Relaxed structures from a DFT study of C on N's site next to P on Si's site in Si2N2O (Cmc21)

They can include metastable forms, forms that only their symmetry keeps from distorting, and reference structures, such as a clean host or a free molecule. Many lattices were held, and may come from another functional. Learned potentials proposed many of the starting structures, and made any amorphous part.

A supercell with the defect (1 C, 63 N, 32 O, 1 P and 63 Si atoms, charge +1, net moment 1 μB), relaxed in HSE06:
160
Lattice="4.4423 8.2515 -9.7118 -4.4423 -8.2515 -9.7118 -13.327 -2.7505 0" pbc="T T T"
N -1.961 -0.68 -18.669
Si -10.468 -0.825 -16.993
Si -7.319 -0.825 -16.996
Si -1.592 -0.83 -16.996
Si -11.765 -3.595 -16.92
O -13.341 -3.92 -16.759
O -8.895 -1.151 -16.769
N -11.378 -2.073 -16.225
N -6.402 -2.071 -16.24
N -2.513 -2.071 -16.242
N -6.942 0.681 -16.238
N -1.943 0.682 -16.243
Si -7.304 -4.677 -14.561
Si -6.017 -1.923 -14.57
Si -2.877 -1.918 -14.569
Si -10.464 0.83 -14.565
Si -7.323 0.827 -14.571
Si -1.569 0.826 -14.571
Si -10.445 -4.679 -14.536
Si -11.75 -1.919 -14.549
O -8.875 -4.357 -14.31
O -4.448 -1.593 -14.327
O 0.003 1.145 -14.323
O -8.891 1.155 -14.325
N -10.828 -6.188 -13.803
N -11.376 -3.432 -13.805
N -6.383 -3.432 -13.813
N -2.499 -3.426 -13.815
N -10.828 -0.678 -13.804
N -6.944 -0.68 -13.815
N -1.949 -0.679 -13.815
N -6.399 2.074 -13.804
N -2.489 2.072 -13.815
Si -6.003 1.881 -12.158
Si -10.455 -6.334 -12.13
Si -7.311 -6.331 -12.141
Si -11.755 -3.581 -12.132
Si -6.01 -3.584 -12.14
Si -2.869 -3.572 -12.143
Si -10.46 -0.828 -12.132
Si -7.318 -0.847 -12.149
Si -1.571 -0.83 -12.144
Si -2.857 1.918 -12.149
Si -1.572 4.68 -12.146
Si 1.568 4.67 -12.138
O -8.882 -6.652 -11.895
O -13.328 -3.901 -11.898
O -4.439 -3.901 -11.895
O -8.887 -1.148 -11.887
O -4.436 1.609 -11.891
O -0.006 4.346 -11.891
N -15.266 -7.563 -11.388
N -11.379 -7.575 -11.382
N -10.832 -4.824 -11.381
N -6.934 -4.824 -11.385
N -11.382 -2.071 -11.381
N -6.387 -2.073 -11.387
N -2.496 -2.066 -11.385
N -10.83 0.682 -11.38
N -6.938 0.67 -11.393
N -1.943 0.681 -11.385
N -2.509 3.435 -11.391
N 1.943 6.178 -11.383
N -6.39 3.406 -11.338
Si -16.224 -10.106 -9.765
P -6.014 3.506 -9.751
Si -14.89 -7.408 -9.717
Si -11.75 -7.419 -9.71
Si -6.042 -7.423 -9.714
Si -10.457 -4.67 -9.71
Si -7.317 -4.669 -9.715
Si -11.753 -1.922 -9.709
Si -6.008 -1.926 -9.716
Si -2.867 -1.921 -9.713
Si -10.461 0.83 -9.709
Si -7.33 0.802 -9.735
Si -1.565 0.821 -9.714
Si -2.856 3.557 -9.726
Si -1.593 6.33 -9.715
Si 1.563 6.323 -9.713
O -13.322 -7.098 -9.468
O -4.464 -7.097 -9.485
O -8.886 -4.342 -9.473
O -4.44 -1.597 -9.472
O -8.88 1.166 -9.469
O 0.001 1.156 -9.465
O -4.509 3.826 -9.515
O -0.016 6.614 -9.464
N -15.28 -8.924 -8.961
N -11.383 -8.928 -8.955
N -10.826 -6.18 -8.954
N -6.951 -6.178 -8.956
N -11.381 -3.43 -8.954
N -6.393 -3.426 -8.958
N -2.494 -3.428 -8.956
N -10.826 -0.679 -8.957
N -6.925 -0.669 -8.958
N -1.945 -0.68 -8.954
N -6.372 2.088 -8.997
N -2.499 2.067 -8.96
C -6.901 4.783 -8.989
N -2.02 4.828 -8.953
N 1.95 4.823 -8.957
Si -10.456 -6.331 -7.283
Si -7.316 -6.326 -7.282
Si -11.753 -3.58 -7.283
Si -6.016 -3.576 -7.287
Si -2.872 -3.576 -7.284
Si -10.46 -0.826 -7.283
Si -7.311 -0.828 -7.286
Si -1.569 -0.833 -7.282
Si -6.004 1.926 -7.268
Si -2.856 1.916 -7.28
Si -1.596 4.675 -7.285
Si 1.558 4.673 -7.291
O -4.438 1.596 -7.085
O -0.02 4.352 -7.08
O -8.886 -6.652 -7.03
O -13.324 -3.9 -7.038
O -4.445 -3.896 -7.047
O -8.883 -1.134 -7.047
N -15.283 -7.574 -6.526
N -10.832 -4.823 -6.524
N -6.939 -4.817 -6.53
N -11.371 -2.076 -6.524
N -6.387 -2.065 -6.532
N -2.494 -2.071 -6.526
N -10.845 0.683 -6.536
N -6.939 0.691 -6.544
N -1.942 0.677 -6.524
N -6.38 3.416 -6.498
N -2.506 3.427 -6.527
Si -10.45 -4.674 -4.86
Si -7.306 -4.671 -4.859
Si -11.742 -1.92 -4.855
Si -6.012 -1.917 -4.86
Si -2.869 -1.924 -4.854
Si -10.459 0.842 -4.87
Si -7.313 0.835 -4.859
Si -1.563 0.821 -4.85
O -8.881 -4.363 -4.603
O -4.441 -1.594 -4.615
O 0.011 1.136 -4.607
O -8.885 1.165 -4.634
N -11.361 -3.434 -4.085
N -6.388 -3.426 -4.104
N -2.504 -3.433 -4.098
N -10.819 -0.67 -4.118
N -6.941 -0.676 -4.109
N -1.933 -0.689 -4.097
N -2.487 2.065 -4.1
Si -10.445 -0.805 -2.453
Si -11.764 -3.553 -2.428
Si -7.311 -0.824 -2.435
Si -1.573 -0.835 -2.424
O -13.318 -3.914 -2.16
O -8.884 -1.152 -2.191
N -6.396 -2.07 -1.676
N -11.395 -2.037 -1.713
N -1.95 0.674 -1.675
